Computed values

Ca-doped polar orthorhombic (Pca2_1) ZrO2 with Ca on 3.12% of cation sites, compensating vacancies on 1.56% and uncompensated vacancies on 3.12% of the O sites, cell and ions relaxed to zero stress, single Zr31CaO61 SQS cell by HSE (remark: not checked against measurements) → lattice constant a 5.267 Å, lattice constant b 5.059 Å, lattice constant c 5.090 Å
Pca21-phase HfO2 containing Ce on 12.5% of the cation sites, the dopants grouped on adjacent sites, uniform P → −P switching, polar ↔ spacer layer conversion, unstressed Hf28Ce4O64 cell by r²SCAN+rVV10 (remark: not checked against measurements; another path to the same state is lower) → switching barrier 77.4 meV per formula unit
Zn_Al in CoAl(110) (top surface layer, Al/Co-terminated) by BEEF-vdW on rescaled rev-vdW-DF2 geometries (remark: the same calculation in rev-vdW-DF2 missed its lab check on pure metals) → substitution energy (Zn taken from solid Zn, Al returned to solid Al) 0.89 eV, segregation energy (from the like site 4.1 Å deep, negative if this site is favored) -0.35 eV
the gas-phase dissociation Ir(acac)(C2H4) → Ir(acac) + C2H4, acac: acetylacetonato by PBE0-D3(BJ)//ωB97X-D3(BJ) (remark: not checked against measurements) → bond dissociation energy at 0 K 2.59 eV
glassy InGaZnO4, O atom (bonded to 2 In and 1 Ga; 3.00 Å from the defect) at an O vacancy (charge 0; the missing O was bonded to 3 In and 1 Zn; nearest metals In at 1.7 Å, Zn at 1.7 Å, In at 2.3 Å, In at 2.6 Å and Ga at 3.6 Å) by LAK on r²SCAN geometries (remark: such values missed their lab check; a learned potential made the glass) → quadrupole coupling C_Q of ¹⁷O 5.24 MHz
the reaction CH3C* → CH2C* + H* on Ni(111) by optB88-vdW//rev-vdW-DF2 (remark: not checked against measurements) → reaction energy (each species adsorbed separately) 0.28 eV
isolated slab with 2 metal-atom layers built from bulk P42/nmc Hf0.5Zr0.5O2 in the (101) orientation, Miller indices referred to a 3.6 × 3.6 × 5.2 Å cell, alternating Hf and Zr planes, 4 O each replaced by 2 F per surface per 45 Å² cell by one-shot HSE06 on r²SCAN+rVV10 orbitals and geometries (remark: not checked against measurements; the film left that phase as it relaxed, and what it became depends on the search; the phase may yet survive in DFT; the k-mesh can miss a band edge) → ionisation energy (mean of both faces) 11.04 eV, electron affinity (mean of both faces) 4.18 eV, computed band gap (counting any surface states) 6.86 eV
[VOF3(H2O)]⁻ + F⁻ = [VOF4]²⁻ + H2O (aqueous) by PBE0-D3(BJ)/SMD//B3LYP-D4 with no outer waters (remark: the same calculation in ωB97M-V/SMD missed its lab check; the method's mean absolute error on like measurements is 8.8 log units) → log10 of the binding constant at 25 °C 11.4
gas-phase dissociative ionization e⁻ + SiH(NMe2)2 → SiH(NMe2) + NMe2⁺ + 2 e⁻ by ωB97M-V//ωB97X-D3(BJ) (remark: not checked against measurements; a ground state's spin is unsure; the ion is taken intact, though it has a lower isomer) → thermochemical threshold energy at 0 K 10.89 eV
4H-silicon carbide in P63mc, O_i-As_Si, ground-state configuration in each charge state by HSE (remark: not checked against measurements) → transition level above valence band (+1/-1) 2.17 eV, pressure coefficient of the transition level's height above the valence band (+1/-1) -1 meV/GPa, pressure coefficient of the transition level's depth below the conduction band (+1/-1) 3 meV/GPa
BN in F-43m, S on N's site at the intrinsic stacking fault on (111), charge +1 by r²SCAN (remark: not checked against measurements) → segregation energy (on the site nearest the fault plane, negative if bound, from the side of the polar fault on which the guest's energy is lower) -0.092 eV, segregation energy (on the lowest site near the fault, negative if bound, from the side of the polar fault on which the guest's energy is lower) -0.118 eV
fluorinated monoclinic ZrO2(-111), with 18.0 F per nm², reaction Zr* + F* + CH3OH(g) → Zr(OCH3)* + HF(g) at a top Zr atom (originally bonded to already come out onto the surface, 6.4 Å from its site, and has 6 F), in a rebuilt form of the surface, 1.33 nm² cell by RPBE//r²SCAN+rVV10 (remark: not checked against measurements; includes a rearrangement of the surface; the surface has many rebuilt forms, and lower ones may exist; the surface is metastable, as it has a lower form) → reaction energy of the ligand's uptake 2.51 eV
selenium adatom on a free-standing trigonal-prismatic (2H) MoSe2 monolayer by HSE (remark: not checked against measurements) → formation energy when neutral (from solid Se) 1.31 eV, formation energy when neutral (Mo-rich) 2.47 eV, formation energy when neutral (Se-rich) 1.31 eV
free-standing 1T-ZrSe2 monolayer with C at the Se site by HSE (remark: depends on the cell's size; one charge is never the lowest in HSE06 (negative U); such values missed their lab check) → transition level above valence band (+1/0) 0.10 eV, transition level below conduction band (+1/0) 1.10 eV, transition level relative to the vacuum level (+1/0) -6.08 eV, transition level above valence band (0/-1) 0.62 eV, transition level below conduction band (0/-1) 0.59 eV, transition level relative to the vacuum level (0/-1) -5.56 eV
bimolecular gas-phase exchange Si(CH3)4 + AlH3 → SiH(CH3)3 + AlH2(CH3) by ωB97M-V//ωB97X-D3(BJ) → Eckart tunneling factor at the highest transition state (100 °C) 1.1, Eckart tunneling factor at the highest transition state (200 °C) 1, Eckart tunneling factor at the highest transition state (300 °C) 1, Eckart tunneling factor at the highest transition state (400 °C) 1
GaF3(01-12) (6-fold coordinated site), reaction Ga* + F* + Hacac(g) → Ga(acac)* + HF(g) at a top Ga atom (originally bonded to 6 F), 2.01 nm² slab cell by HSE06-D3(BJ)//r²SCAN+rVV10 (remark: not checked against measurements) → reaction energy of the ligand's uptake -1.16 eV
alpha-Al2O3 in R-3c, Ir on Al's site, net spin 3 μB at charge +3 and 2 μB at charge +2 by HISS (remark: such values missed their lab check) → emission width at 0 K (electron capture at charge +3) 0.69 eV
low quartz (silica), Na_i-C_Si, charge +1, C1 symmetry, local vibrational mode: the 2nd highest of 5, in a phonon gap by RPBE at r²SCAN's lattice (remark: its lab check passed, but had no case like this) → harmonic wavenumber 942 cm-1
anatase titanium dioxide in I41/amd, Mo_i by r²SCAN → Bader charge of the Mo atom (defect charge +6) 2.83 e, Bader charge of the Mo atom (defect charge +5) 2.52 e, Bader charge of the Mo atom (defect charge +3) 2.01 e
amorphous HfO2 surface bearing 6.7 OH groups per nm², reaction O-H* + Hf(MeCp)2Me(OMe) → O-Hf(MeCp)2(OMe)* + CH4 (Hf(MeCp)2Me(OMe) = methoxo(methyl)bis(methylcyclopentadienyl)hafnium) at a full inhibitor layer of acetylacetone (enol) (bound by Hacac + OH* → C5H7O2* + H2O; 3.3 per nm²), less one molecule per cell,, 10 Pa gas pressure, 1.19 nm² cell by transition-state theory on ωB97M-V//r²SCAN+rVV10 (remark: not checked against measurements; an unconfirmed saddle; one patch of a glass that a learned potential made; the separated products may be too high; with estimated vibrations) → log10 of the net rate per site in s⁻¹, ignoring competing reactions (150 °C) -18.9, log10 of the net rate per site in s⁻¹, ignoring competing reactions (250 °C) -16.2, log10 of the net rate per site in s⁻¹, ignoring competing reactions (350 °C) -14.4
Cl_Si substitutional defect at the (111) twin boundary of MnP-type NiSi, GB solute coverage = 2.63 atoms nm⁻² by PBEsol + Landauer transport (remark: the same calculation in r2SCAN missed its lab check on pure metals' clean boundaries; may not be converged) → specific resistance added to the clean boundary's 0.58 fΩ m², specific resistance 2.05 fΩ m², mean electron reflection probability 56.0 %, Landauer conductance per area 0.2729 ×10¹⁵ S/m²
AlMe2Cl adsorbed on bare Cu(110), coverage 0.93 per nm², intact by rev-vdW-DF2 (remark: the same calculation in r2SCAN+rVV10 missed its lab check; counts from the monomer, though the vapour can be largely dimers) → adsorption energy (negative if bound) -1.51 eV
gas-phase reaction BH2(vinyl) → BH3 + C2H2 by CCSD(T)//PBE0-D3(BJ) (remark: not checked against measurements) → reaction enthalpy at 298 K 198.3 kJ/mol
aqueous cleavage of the Si-O bond of Si(OH)-O at a corner of the cube Si8O12, whose other corners bear H (a cluster model of SiO2) by water, in pure water, 3 extra waters treated explicitly, associative pathway other than the most favorable one found by ωB97M-V/SMD//B3LYP-D4 (remark: this method missed its lab check) → Gibbs energy barrier at 25 °C (largest rise from the reactants or any minimum reached first) 102.3 kJ/mol
non-crystalline In–Ga–Zn oxide with [In]:[Ga]:[Zn] = 4:2:3, O atom (bonded to 2 In and 2 Zn; 3.30 Å from the defect) at an O vacancy (charge +2; the missing O was bonded to 2 In and 2 Zn; nearest metals Zn at 2.3 Å, In at 2.5 Å, Zn at 2.6 Å, In at 3.1 Å and In at 3.3 Å) by LAK on r²SCAN geometries (remark: such values missed their lab check; a learned potential made the glass) → quadrupole coupling C_Q of ¹⁷O -1.37 MHz
SiCl3CH3(ads) on Mo(110) by rev-vdW-DF2 (remark: this method missed its lab check on binding energies) → harmonic free energy of adsorption at 10 Pa (200 °C) 0.52 eV, harmonic free energy of adsorption at 10 Pa (300 °C) 0.76 eV, harmonic free energy of adsorption at 10 Pa (400 °C) 1.00 eV
adlayer of CH on the Si-terminated (011) surface of MnP-type RhSi (lattice parameters b < a < c), slab cell with a surface area of 1.58 nm² by rev-vdW-DF2 (remark: the surface itself rearranges) → work function (2.5 per nm²) 4.53 eV, mean Bader charge per adsorbate (2.5 per nm²) -1.28 e, work function (5.1 per nm²) 4.44 eV, mean Bader charge per adsorbate (5.1 per nm²) -1.30 e, work function (7.6 per nm²) 4.51 eV, mean Bader charge per adsorbate (7.6 per nm²) -1.31 e
Ti2InN in P63/mmc, r2SCAN structure by r²SCAN + Boltzmann transport with a constant mean free path (remark: not checked against measurements) → transverse orbital magnetoresistance Δρ/ρ (averaged over three axes, with field times mean free path at 100 T nm) 1.5 %, transverse orbital magnetoresistance Δρ/ρ (averaged over three axes, with field times mean free path at 1000 T nm) 42 %, longitudinal orbital magnetoresistance Δρ/ρ (averaged over three axes, with field times mean free path at 100 T nm) 0.48 %, longitudinal orbital magnetoresistance Δρ/ρ (averaged over three axes, with field times mean free path at 1000 T nm) 9.1 %
porous OSG low-k dielectric (SiCOH) with Si:CH3 = 3:2 (represented by Si27C18O45H54), one Ne atom by transition-state theory on rev-vdW-DF2 on r²SCAN+rVV10 geometries (remark: not checked against measurements; the glass is a bond-switching model; may be far too high, as there is hardly a barrier; uncertain by an order of magnitude or more; a real film may be far more permeable; in some cells what the saddle joins is unconfirmed, or a lower path may be missing, or the top is approximate, as no saddle converged) → log10 of the permeability in mol/(m s Pa) (dilute gas, 25 °C, median over 5 cells) -11.6, log10 of the permeability in mol/(m s Pa) (dilute gas, 200 °C, median over 5 cells) -11.8, log10 of the permeability in mol/(m s Pa) (dilute gas, 400 °C, median over 5 cells) -11.8
a Ge dangling bond (backed by three O) near the interface of GeO2 on Ge(001), 3.7 Å into the amorphous GeO2 from interface 2, total charge 0, reaction: Ge• + H2 → Ge-H + H by r²SCAN (remark: one path at one site in one model; not checked against measurements) → energy of the initial state relative to the neutral dangling bond alone and H2 in the gas -0.05 eV, energy of the transition state relative to the neutral dangling bond alone and H2 in the gas 1.16 eV, energy of the final state relative to the neutral dangling bond alone and H2 in the gas 1.04 eV, reaction energy from separated reactants to separated products 1.14 eV
aqueous reaction CH3C(O)OOH + H15FSi10 (SMILES F[Si]12[SiH2][SiH]3[SiH2][SiH]([SiH2][SiH]([SiH2]3)[SiH2]1)[SiH2]2) → CH3COOH + H15FOSi10 (SMILES F[Si]12O[SiH2][SiH]3[SiH2][SiH]([SiH2][SiH]([SiH2]3)[SiH2]1)[SiH2]2), 1 mol dm⁻³ in pure water, undissociated forms, no explicit solvent by LC-ωPBE-D3(BJ)/SMD//B3LYP-D4 (remark: checked against only a few measurements) → Gibbs energy of reaction at 25 °C -492.8 kJ/mol
a C dangling bond (backed by three Si) near the interface of SiO2 on the polar faces of 4H-SiC, 0.8 Å into the 4H-SiC from interface 2, the C face, (000-1), of 4H-SiC against SiO2, total charge +1, reaction: C-H → bare C + H in a nearby bond by r²SCAN (remark: one path at one site in one model; the same calculation in HSE06 missed its lab check) → energy of the transition state relative to the neutral passivated site alone and a hole at the valence edge of 4H-SiC 3.42 eV, energy of the final state relative to the neutral passivated site alone and a hole at the valence edge of 4H-SiC 2.65 eV